DFT results

BaTaRuAs2 (I-4m2), Ge substituting for As, 1 in 10 / PET-OMAD-S (machine-learned potential) / substitution energy: 0.7 eV
Mn5Si3-type Zr$_{5}$Si$_{3}$ (#193), $\mathrm{Cr_{Zr}}$ (8-fold site), substituted fraction x = 1/20 / r2SCAN+rVV10 / substitution energy: 1.6 eV
cubic Nb$_{3}$Sn, $\mathrm{La_{Nb}}$, substituted fraction x = 1/24 / GGA-PBEsol / substitution energy: 1.8 eV
SrPbCdO2Cl2 (Cm), I substituting for Cl (next to 2 Cd and 2 Sr), 1 in 8 / LDA (remark: doubtful: it includes the strain energy of another functional's geometry) / substitution energy: 1.0 eV
Ti4TaAl2C3 (R3m), Cl substituting for C (site 3 of 3), 1 in 12 / GGA-PBEsol / substitution energy: 1.1 eV
C1 N2 Ti2 V1 (#139), $\mathrm{Mo_{V}}$, substituted fraction x = 1/5 / BLYP (remark: doubtful: it includes the strain energy of another functional's geometry) / substitution energy: 1.2 eV
bcc Na, $\mathrm{Zr_{Na}}$, substituted fraction x = 1/32 / PET-OMat-S (machine-learned potential) / substitution energy: 3.0 eV
LaIrSn (P31m), As substituting for Sn, 1 in 9 / HSE06 / substitution energy: -0.2 eV
Ba2TiO4 (P21/c), Gd substituting for Ti, 1 in 4 / r²SCAN (remark: doubtful: it includes the strain energy of another functional's geometry) / substitution energy: 3.7 eV
Cd2 Se1 Te2 Zn1 (#156), $\mathrm{S_{Te}}$ (site 3 of 4), substituted fraction x = 1/16 / TM (remark: doubtful: it includes the strain energy of another functional's geometry) / substitution energy: -0.6 eV
Al4 Cu1 Mo1 (#139), $\mathrm{Ge_{Al}}$, substituted fraction x = 1/16 / GGA-PBEsol / substitution energy: 0.2 eV
1T-SnSe$_{2}$ (#164), $\mathrm{B_{Sn}}$, substituted fraction x = 1/9 / PBEsol+D3(BJ) (remark: doubtful: it includes the strain energy of another functional's geometry) / substitution energy: 2.5 eV
Sb2 Se2 Te1 (#160), $\mathrm{Pb_{Sb}}$ (next to 6 Se), substituted fraction x = 1/14 / LDA (remark: doubtful: it includes the strain energy of another functional's geometry) / substitution energy: -0.1 eV
Ti4C2GeSn (P-6m2), In substituting for Sn, 1 in 4 / optB86b-vdW (remark: doubtful: it includes the strain energy of another functional's geometry) / substitution energy: 0.1 eV
delafossite CuAlO$_{2}$ (#166), $\mathrm{Sc_{Cu}}$, substituted fraction x = 1/16 / r²SCAN / substitution energy: -0.6 eV
TiNb2Sn (P42/mmc), Ta substituting for Nb, 1 in 16 / OFR2 (remark: doubtful: it includes the strain energy of another functional's geometry) / substitution energy: 0.2 eV
Ir5ZnAl4 (P4/mmm), Ge substituting for Al (8-fold site), 1 in 16 / r2SCAN+SOC (remark: doubtful: it includes the strain energy of another functional's geometry) / substitution energy: 2.6 eV
La3Co2Ge4 (C2/m), As substituting for Ge (3-fold site), 1 in 12 / GGA-PBEsol / substitution energy: -0.7 eV
F3 O3 Te1 Tl3 (#146), $\mathrm{Zn_{Tl}}$ (next to 3 F and 3 O), substituted fraction x = 1/9 / LDA (remark: doubtful: it includes the strain energy of another functional's geometry) / substitution energy: 0.0 eV
As3 Ga4 In4 Sb5 (#1), $\mathrm{Se_{As}}$ (site 2 of 2), substituted fraction x = 1/6 / HSE06 (remark: doubtful) / substitution energy: 0.3 eV
Ag1 Hf1 Pd6 (#123), $\mathrm{Li_{Pd}}$ (next to 4 Ag and 8 Pd), substituted fraction x = 1/24 / GGA-PBEsol / substitution energy: -0.6 eV
Sc2 Si3 (#43), $\mathrm{Lu_{Sc}}$, substituted fraction x = 1/12 / GGA-PBEsol / substitution energy: 0.1 eV
Al4 Ir3 Ru3 Ti2 (#44), $\mathrm{Co_{Ir}}$ (next to 6 Al, 4 Ir, 2 Ru and 2 Ti), substituted fraction x = 1/6 / r²SCAN / substitution energy: 1.3 eV
Hf5 Si3 (#193), $\mathrm{Cu_{Si}}$, substituted fraction x = 1/12 / HSE06 (remark: doubtful: it includes the strain energy of another functional's geometry) / substitution energy: 2.1 eV